Calculated properties

CdCaSe2 (Pnma) by r²SCAN => density 4.37 g/cm³, energy above competing phases 136 meV/atom, cohesive energy 3.46 eV/atom
Mo3TiAlN6 (P6_322) by GGA-PBEsol => formation energy -1.01 eV per atom
Zn4Co2Lu (I4/mmm) by r²SCAN => lowest optical vibration at Γ 84 cm⁻¹, highest vibration at Γ, without the longitudinal shift 265 cm⁻¹
Bi2O3 (Pnma) by r²SCAN => net magnetic moment 0.00 μB per atom
MnZn3PrN4 (P2/m) by r²SCAN => volume 12.3 Å³ per atom
AgSr2F7 (P-1) by r2SCAN+rVV10 => net magnetic moment 0.00 μB per atom
Ba2LaAg2 (R-3) by r²SCAN => formation energy -0.17 eV per atom
MnW4Si2 (Ima2) by r²SCAN => largest atomic moment 2.60 μB, magnetisation 0.03 T, size of the spin polarisation at Fermi level 20 %, lead of parallel spins over the best other order -118 meV per magnetic atom
Al2YO3N (Cmcm) by r²SCAN => density 5.02 g/cm³, energy above competing phases 157 meV/atom, cohesive energy 6.42 eV/atom
Al2CoFe (I4/mmm), double counting: fixed, bands: r2scan, kelvin: 600 by r2SCAN+DMFT at 600 K with a fixed double counting, paramagnetic => paramagnet's gap by DMFT 0.0 eV, paramagnet's largest lasting local moment along one axis by DMFT 0.48 μB, largest instantaneous local moment along one axis by DMFT 1.64 μB
AgMg3Sb3 (P3m1) by r2SCAN+rVV10 => volume 25.4 Å³ per atom
BaGa2MoS6 (C2/c) by r²SCAN => density 4.02 g/cm³, energy above competing phases 224 meV/atom, cohesive energy 4.16 eV/atom
Ta3O4N (P2_1/m) by r²SCAN => formation energy -2.45 eV per atom
Rh2FeMgSc2 (P-3m1) by GGA-PBEsol => formation energy -0.49 eV per atom
Ru6Si (R-3m) by r²SCAN => formation energy -0.04 eV per atom
CsPdF4 (C2/c) by r²SCAN => formation energy -2.10 eV per atom
NbBiSrO5 (P2_1/c) by r2SCAN+rVV10 => density 6.08 g/cm³, energy above competing phases 66 meV/atom, cohesive energy 5.79 eV/atom
V3Sc2Sb4 (P6_3/mmc) by r2SCAN+rVV10 (remark: the magnetic order is undecided) => largest atomic moment 0.93 μB, magnetisation 0.01 T, size of the spin polarisation at Fermi level 16 %
ZnRb2Sb2Te5 (P2_1/m) by HSEsol => formation energy -0.56 eV per atom
CaSmNiFeO6 (Pc) by HSE => volume 10.8 Å³ per atom
MoMn6O12 (R-3) by r²SCAN => largest atomic moment 3.26 μB, magnetisation 0.00 T, lead of parallel spins over the best other order -7 meV per magnetic atom
Cu2YBaO5 (P4/mmm), double counting: following, bands: pbesol, kelvin: 600 by PBEsol+DMFT at 600 K => magnetic ions' share of the states at the poorer edge of the gap by DMFT, taken as 0 if there is no gap or a wide band sets it 0.00 %
AlGe (Pbca) by r²SCAN => density 4.10 g/cm³, energy above competing phases 58 meV/atom, cohesive energy 3.68 eV/atom
(110) Pt7Pd surface (Fm-3m) by r²SCAN => surface energy 1.92 J/m²